Computed values

We ran r²SCAN0 on Cs2Rb4Au6SbAs3 (Pm) and found that its median ħω of optical transitions is 4.654 eV.
When KAu2PSe4 (I222) is calculated with TASK, the median ħω of optical transitions is 5.858 eV.
When Te3SeO8 (Pm) is calculated with evGW@r²SCAN, the median ħω of optical transitions is 8.741 eV.
When RaAlSiH (P3m1) is calculated with SCAN, the median ħω of optical transitions is 3.103 eV.
When Ge2Mg2S3Te (Cm) is calculated with mBJ, the median ħω of optical transitions is 3.942 eV.
We ran mBJ on Li3BiO4 (Fmmm) and found that its median ħω of optical transitions is 6.548 eV.
When Na5AgAs2 (C2/m) is calculated with DFT (PBEsol), the median ħω of optical transitions is 2.834 eV.
When AgZnGaS3 (P1) is calculated with r2SCAN meta-GGA, the median ħω of optical transitions is 6.337 eV.